Computed values

Compound & Space group & System & Theory & Remark & Result \\
\hline
bare rutile TiO2(110) & - & surface Ti atom (bonded to 4 O, and to 2 F of the adsorbate; 1.2 Å below the adsorbate-free surface's top heavy atom; Ti-O 1.82 to 2.00 Å, Ti-adsorbate F 1.87 to 2.13 Å) beside reacted MoF6 (split into F4MoO (with O from the slab, on O and Ti) and 2 × F (on Ti)), coverage 0.87 per nm² & r2SCAN ΔSCF on r2SCAN+rVV10 geometries & its lab check passed, but had no case like this; other products may be lower; less sure for a transition metal in a compound & initial-state component of the Ti 2p3/2 binding energy shift with respect to the substrate line 0.34 eV \\
O vacancy near the interface of HfO2/SiO2 on Si(001) (model 2) & - & 0.8 Å into amorphous SiO$_{2}$ from interface 1, the upper Si(001) face against SiO$_{2}$ & HISS & one site in one model; one charge is only metastable; the same calculation in HSE06 missed its lab check & defect level (+2/0) above E$_{V}$ of silicon -1.32 eV \\
zircon-type ZrSiO$_{4}$ & - & ruthenium at the zirconium position & DFT-HSE06 & - & emission FWHM at 300 K for hole capture in charge state -2 0.62 eV \\
2H-MoSe2 (P63/mmc) with S on 6.25% of the Se sites (2.0×10²¹ cm⁻³) & - & bulk layered crystal, periodic array of neutral dopants, at the undoped r2SCAN+rVV10 lattice, no spin-orbit coupling & LAK on r2SCAN+rVV10 geometries & the same calculation in HSE06 missed its lab check & calculated change in E$_{g}$ with doping (host-like valence edge to host-like conduction edge) -0.004 eV \\
reaction Pt(CH3)2(cod)* → Pt(CH2)(CH3)(cod)* + H* on Pt(111) & - & cod: 1,5-cyclooctadiene & harmonic transition-state theory on rev-vdW-DF2 & this method missed its lab check on barriers; an adsorbate's ring lies on the surface, and has nearly left its metal; it probably has a faster way to split & log10 of the reverse reaction rate per site in s⁻¹ at unit coverages and 300 °C 5.4 \\
C-type Y$_{2}$O$_{3}$ & - & fluorine at the oxygen position neighboring fluorine at the oxygen position, charge +1, spin 1/2, about C1 symmetry, nucleus: F with 4 Y at 2.29 to 2.42 Å, part of the defect, 2.42 Å from the atom with the most spin & PBEsol on HSE06 geometries & this charge is never the stable one & atomic spin population (Voronoi partitioning) 0.083 electrons \\
amorphous Al$_{2}$O$_{3}$ with a surface fluorine density of 7.2 nm⁻² & - & C atom (bonded to 2 O) of intact adsorbed CO2, 0.90 nm⁻² coverage & r2SCAN ΔSCF on r2SCAN+rVV10 geometries & its lab check passed, but had no case like this; one small patch, and a learned potential made the glass; the surface is metastable, as it has a lower form; less sure, as electrons probably drifted into a level that the hole pulls down & C 1s BE (vs. E$_{vac}$ of the adsorbate-free surface, one-point calibration to experiment) 298.46 eV \\
the intermediate in the aqueous oxidation of the Si-Si bond of Si(OH)3-Si(OH)3 (a cluster model of silicon) by H2O2 & - & 3 further explicit waters, etchant at 1 mol/L, multistep oxidation; at this point: adduct & B3LYP-D4/C-PCM & - & Si–Si distance to the leaving group 2.351 Å \\
rutile TiO2 with 3 P for Ti and 1 Li for Ti in 16 formula units & - & lowest arrangement found, stress-free, space group P1, the ideal rutile cell's axes a ≤ b, single domain at 0 K and fixed strain & DFT (LDA) & the same calculation in r2SCAN+rVV10 missed its lab check; the rutile cell can't hold a distortion that may lower it; the cell is polar, so this may be a frozen ferroelectric's response; undoped rutile TiO2 comes out much too soft & differential permittivity along c averaged over fields from −1 to +1 MV/cm 50.9; dielectric polarization induced by a c-axis bias of 1 MV/cm of the stiffer polarity 4.41 μC/cm2; stored energy per unit volume at 1 MV/cm applied along c in the stiffer sense 2.20 J/cm³; P$_{ind}$ (1 MV/cm, c axis, softer polarity) 4.44 μC/cm2; capacitive energy density at a c-axis field of 1 MV/cm (dielectrically softer polarity) 2.22 J/cm³ \\
the gas-phase dissociation TiCl3(dmae) → TiCl3 + dmae & - & dmae: 2-dimethylaminoethoxo & B2GP-PLYP-D3(BJ)//ωB97X-D3(BJ) & not checked against measurements & energy required to break the bond at T = 0 K 4.80 eV \\
amorphous GeSe2 & - & one NH3 molecule, at one cell's lowest site, centred 2.79 Å from the nearest atom of the undisturbed glass, closest contact N to Ge 1.99 Å & r2SCAN on r2SCAN+rVV10 geometries & not checked against measurements; a learned potential made the glass; bonds of the glass change & incorporation energy E$_{inc}$ (free-gas reference, negative means bound) -0.85 eV \\
alpha-quartz SiO2 & P3221 & Zr on Si's site next to interstitial Cu, charge +2, spin 1/2, about C1 symmetry, nucleus: Cu with 4 O at 1.88 to 2.28 Å, part of the defect and with the most spin & DFT-HSE06 & transition-metal guests' couplings missed their lab check; the orbital term is left out, and may be large & axial hyperfine parameter b of copper-63 (A∥ = a$_{iso}$ + 2b) 267 MHz \\
amorphous In-Zn oxide (In:Zn = 5:1) & - & O atom (neighbours In at 2.12 Å (which has 6 O), In at 2.17 Å (5 O), In at 2.17 Å (5 O), In at 2.43 Å (6 O); 3.64 Å from the defect) at an O vacancy holding one H (charge +1; as H on metal; the missing O was bonded to 3 In; nearest metals In at 1.9 Å, In at 2.0 Å, In at 2.1 Å, Zn at 3.5 Å and In at 3.5 Å) & HSE06 ΔSCF on r2SCAN geometries & not checked against measurements; a learned potential made the glass; without the cell's charged background, about 0.2 eV higher per unit of positive charge & O 1s binding energy relative to the average for oxygen in the defect-free film -0.30 eV \\
an O vacancy near the interface of SiO2 on the polar faces of 4H-SiC (model 3) & - & 0.7 Å into the amorphous SiO2 from interface 1, the Si face, (0001), of 4H-SiC against SiO2, total charge 0, reaction: among the atoms of Si-Si + H2, a step that breaks H-H and forms Si-H and Si-H & r2SCAN+rVV10 & one path at one site in one model; not checked against measurements & IS energy referenced to the separated reactants, neutral site and gas-phase H$_{2}$ -0.11 eV; energy change from the isolated neutral site and gaseous H$_{2}$ to the final state -2.05 eV \\
a-Ga-Zn-O (cation ratio Ga:Zn = 1:1) & - & O atom (bonded to 3 Zn at 1.90 to 1.92 Å), sample 3, generated by quenching, no defect introduced & DFT-r2SCAN & such values missed their lab check; a learned potential made the glass & nuclear quadrupole coupling constant C_Q of ¹⁷O 5.30 MHz; η (EFG) 0.62 \\
MoO$_{2}$Cl$_{2}$(ads) on Cl-precovered Mo(321) with an Cl areal density of 7.2 × 10^14 cm⁻² & - & slab area 1.11 × 10⁻¹⁴ cm² per cell & optB88-vdW//rev-vdW-DF2 & the same calculation in rev-vdW-DF2 missed its lab check on clean surfaces; the layer rearranges into a higher form than its reference, and a lower one may exist & adsorbate binding energy (negative = attractive) -3.16 eV \\
pristine ($\bar{1}$11) facet of m-ZrO$_{2}$ & - & O atom (bonded to C and Si) of intact adsorbed Si(OEt)4, 0.75 nm⁻² coverage & PBEsol ΔSCF on r2SCAN+rVV10 geometries & not checked against measurements & ΔE$_{B}$(O 1s) relative to O bound to C and Si in gaseous Si(OC₂H₅)₄ -0.40 eV \\
the gas-phase protolysis Al(OH)Cl2 + H2O → Al(OH)2Cl + HCl & - & - & collision-limit rate theory on ωB97M-V//ωB97X-D3(BJ) & this method missed its lab check on rates; no saddle was found, and the real rate may be far lower & log₁₀ of the upper-bound fraction of reactive collisions at 100 °C (infinite-pressure limit) -2.8; log₁₀ of the upper-bound fraction of reactive collisions at 200 °C (infinite-pressure limit) -2.3; log₁₀ of the upper-bound fraction of reactive collisions at 300 °C (infinite-pressure limit) -2.0; log₁₀ of the upper-bound fraction of reactive collisions at 400 °C (infinite-pressure limit) -1.7 \\
surface reaction AlH(CH$_{3}$)$_{2}$I* → AlH(CH$_{3}$)I* + CH$_{3}$* on θ-phase CuAl$_{2}$(101) (Al/Cu termination) & - & - & harmonic transition-state theory on optB88-vdW//rev-vdW-DF2 & the same calculation in rev-vdW-DF2 missed its lab check on barriers; a bond is so stretched that an adsorbate may be little more than its pieces; the surface itself rearranges; the barrier may be far too high, as the path may not begin at the reactant's lowest pose & log10 of the rate constant of the forward reaction in s⁻¹ at 200 °C 2.8; log10 of the rate constant of the forward reaction in s⁻¹ at 300 °C 4.4; log10 of the rate constant of the forward reaction in s⁻¹ at 400 °C 5.5 \\
zinc-blende InP & F-43m & Se on P's site next to interstitial H, charge 0, C3v symmetry, local vibrational mode: the 2nd highest of 2 found about its light atoms, a bend or wag of H across its bond to In, 2-fold degenerate & RPBE at r2SCAN's lattice & - & ω$_{harm}$ (64-site cell, 1 k-point) 658 cm-1 \\
HN(CH$_{3}$)$_{2}$ adsorbed on Al/Cu-terminated η2-CuAl(001) (axes b < c < a) & - & - & RPBE//rev-vdW-DF2 & the same calculation in rev-vdW-DF2 missed its lab check on binding energies & adsorption free energy in the harmonic approximation at 200 °C and 10 Pa 0.63 eV; adsorption free energy in the harmonic approximation at 300 °C and 10 Pa 0.88 eV; adsorption free energy in the harmonic approximation at 400 °C and 10 Pa 1.13 eV \\
zinc-blende BAs & - & chromium at the boron position, charge q = 0, 2S = 3 & PBEsol (partly with r2SCAN force constants) + T-matrix & not checked against measurements; leaves out scattering by the defect's spin or reorientation; from a small supercell, whose images affect the defect strongly; rough, as an atom is too loosely held to be harmonic & ν$_{res}$, lowest resonant scattering frequency of phonons, sharp or broad, from phase shifts 0.94 THz \\
amorphous HfO2 between W(110) electrodes with 6.2 more O per nm² & - & O atom (bonded to 4 Hf at 2.08 to 2.50 Å; 2.6 Å from the defect's centre; 3.7 Å into the amorphous HfO2 from the electrode's outer plane) at interstitial O (1.4 Å outside the electrode's outer plane) in a stack & DFT-r2SCAN & one small model of the interface; the stack has a lower, rebuilt form & net atomic charge of O from Bader analysis of the ground state -1.35 e; occupancy gain of the atom carrying the core hole (states within about ±1 eV of E$_{F}$) 0.00 \\
transfer of C$_{2}$H$_{5}$ from Al(C2H5)2(Cp)* to the surface, leaving Al(C2H5)(Cp)* and C$_{2}$H$_{5}$*, on Al/Ru-terminated RuAl(110) & - & - & optB88-vdW//rev-vdW-DF2 & the same calculation in rev-vdW-DF2 missed its lab check & transition-state energy relative to the gas-phase reactant -2.93 eV \\